crystal	symmetry	case	method	remark	result
Sc2NiIn	P4/mmm	neutral In vacancy (V_In), 32-atom cell, μ_i = μ_i(pure element)	DFT-HSE06	doubtful: it includes the strain energy of another functional's geometry	defect formation energy 2.09 eV
IrNi4	-	(100) film, about 8 Å thick ({310} on the underlying cubic axes), with Pt for the outermost Ni	BEEF-vdW	-	work function φ 5.41 eV